Calculated properties

La substituting for Hf in a stack of amorphous HfO₂ sandwiched between Ti₃AlC(001) electrodes (2.7 Å from the electrode's outer plane at interface 1, at a site bonded to 1 Al + 5 O, 7.2×10¹³ per cm²) was studied in HSE (remark: one site in one model; run without spin), where its number of electrons the electrode gains from the defect, from Bader analysis equals -0.15 and its Bader charge of the La atom equals 2.04 e.
interstitial H in a heterostructure of monoclinic ZrO₂(010) between TiN(001) electrodes (1.9 Å from the electrode's outer plane at interface 1, 9.2×10¹³ per cm²) was studied in HSE (remark: one site in one model; the defect moves or rebonds away from this site), where its number of electrons the electrode gains from the defect, from Bader analysis equals -0.33 and its Bader charge of the H atom equals -0.67 e.
Within LAK, Mg_Hf in the TiN(001)/m-HfO₂(010)/TiN(001) stack (3.2 Å from the electrode's outer plane at interface 1, in the monoclinic HfO2, at a site bonded to 7 O, 9.4×10¹³ per cm²) (remark: one site in one model) is found to have a number of electrons the electrode gains from the defect, from Bader analysis of -0.92 and a Bader charge of the Mg atom of 1.77 e.
H_O in an amorphous-Al₂O₃ stack between Mo(110) electrodes carrying 6.2×10¹⁴ additional O per cm² (1.0 Å from the electrode's outer plane at interface 1, at a site bonded to 1 Al + 3 Mo, 8.9×10¹³ per cm²) was studied in r²SCAN (remark: one site in one model), where its number of electrons the electrode gains from the defect, from Bader analysis equals 0.63, its shortest bond length of the H atom, to Mo equals 1.89 Å and its Bader charge of the H atom equals -0.49 e.
F_O in an amorphous-SiO₂ stack between Mo(110) electrodes carrying 1.8×10¹⁴ additional O per cm² (4.6 Å from the electrode's outer plane at interface 1, in the amorphous SiO2, at a site bonded to 2 Si, 8.9×10¹³ per cm²) was studied in r²SCAN (remark: one site in one model; includes another atom's leaving its site), where its number of electrons the electrode gains from the defect, from Bader analysis equals -0.70, its Bader charge of the F atom equals -0.86 e and its shortest bond length of the F atom, to Si equals 1.56 Å.
interstitial F in a stack of amorphous Al2O3 between Ru(0001) electrodes (2.2 Å from the electrode's outer plane at interface 1, 10.5×10¹³ per cm²) was studied in LAK (remark: one site in one model), where its number of electrons the electrode gains from the defect, from Bader analysis equals -0.65 and its Bader charge of the F atom equals -0.87 e.
Within HSE, interstitial Cl in a stack of orthorhombic Hf0.5Zr0.5O2 between TiN(111) electrodes with 5.6 more O per nm² (1.5 Å from the electrode's outer plane at interface 1, 6.3×10¹³ per cm²) (remark: one site in one model; the defect moves or rebonds away from this site; run without spin) is found to have a number of electrons the electrode gains from the defect, from Bader analysis of 0.50 and a Bader charge of the Cl atom of -0.83 e.
interstitial F in a stack of orthorhombic Hf0.5Zr0.5O2 between W(001) electrodes with 6.0 more O per nm² (2.5 Å from the electrode's outer plane at interface 1, 7.5×10¹³ per cm²) was studied in r²SCAN (remark: one site in one model; the defect moves or rebonds away from this site), where its number of electrons the electrode gains from the defect, from Bader analysis equals -0.55, its shortest bond length of the F atom, to Zr equals 2.09 Å and its Bader charge of the F atom equals -0.80 e.
O-vacancy defect in a sandwich of W(110), amorphous HfO₂ and W(110) (1.3 Å from the electrode's outer plane at interface 2, at a site bonded to 1 Hf + 3 W, 8.8×10¹³ per cm²) was studied in r²SCAN (remark: one site in one model), where its number of electrons the electrode gains from the defect, from Bader analysis equals 1.05 and its shortest distance across the vacancy, W-W equals 2.69 Å.
Within HSE, interstitial oxygen in an amorphous Al₂O₃ stack between TaN(001) electrodes (1.9 Å from the electrode's outer plane at interface 1, 8.0×10¹³ per cm²) (remark: one site in one model) is found to have a number of electrons the electrode gains from the defect, from Bader analysis of -1.21 and a Bader charge of the O atom of -1.57 e.
Within r²SCAN, F on O's site in a stack of amorphous HfO2 and amorphous SiO2 between TiN(001) electrodes with 1.7 more O per nm² (2.1 Å from the electrode's outer plane at interface 1 (with the amorphous HfO2), at a site bonded to 2 Hf + 1 Ti, 8.6×10¹³ per cm²) (remark: one site in one model) is found to have a number of electrons the electrode gains from the defect, from Bader analysis of 0.45, a shortest bond length of the F atom, to Hf of 2.05 Å and a Bader charge of the F atom of -0.81 e.
an O vacancy in a stack of amorphous SiO2 between TiN(001) electrodes with 1.7 more O per nm² (3.9 Å from the electrode's outer plane at interface 1, in the amorphous SiO2, at a site bonded to 2 Si, 8.6×10¹³ per cm²) was studied in r²SCAN (remark: one site in one model), where its number of electrons the electrode gains from the defect, from Bader analysis equals 0.02 and its shortest distance across the vacancy, Si-Si equals 2.46 Å.